Computed values

Calculations on monoclinic (P21/c) ZrO2 with Al on 3.12% of the cation sites and Cl on 1.56% of the anion sites (stress-free, one quasi-random Zr31AlO63Cl cell) with r2SCAN+rVV10 yield a mean BEC of Al of 3.37 e, a mean BEC of Zr of 5.28 e, a mean BEC of O of -2.64 e and a mean BEC of Cl of -1.15 e.
With r2SCAN+rVV10, we obtain for ZrO$_{2}$:Al (tetragonal P42/nmc, 6.25 cat.% Al, compensating V_O at 1.56% of O sites, dopants sequentially filling adjacent cation planes ⊥ polar-phase c axis) (relaxed lattice, Zr$_{30}$Al$_{2}$O$_{63}$ simulation cell) a mean BEC of Al of 3.25 e, a mean BEC of Zr of 5.37 e and a mean BEC of O of -2.66 e.